DFT results

DFT-PBEsol run on tetragonal CsO2 (I4/mmm) finished: near-Fermi-level density of states (DOS, window half-width ≈ 0.2 eV) = 2.189 states/eV per atom, Fermi-surface average of vF = 1.015 10⁵ m/s
DFT-PBEsol run on ScGaAl2N4 (Pm), +1.5% uniaxial strain parallel to [010] finished: lowest Γ-point phonon frequency excluding acoustic modes (imaginary reported as negative) = 151.5 cm-1, mean clamped-ion dielectric constant = 5.571, long-wavelength refractive index n∞ averaged over polarisation directions = 2.360